DFT results

1. wurtzite GaN in P63mc, F on N's site next to Mg on Ga's site, charge 0, spin 1/2, about C1 symmetry, nucleus: F with 1 Mg at 1.99 Å and 2 Ga at 2.02 to 2.03 Å, part of the defect, 2.69 Å from the atom with the most spin: DFT-HSE06 (remark: this charge is never the stable one; in a test radical the isotropic part was over 25% off the all-electron value) isotropic ¹⁹F hyperfine coupling a 1210 MHz, axial ¹⁹F hyperfine coupling b (A∥ = a + 2b) 92.4 MHz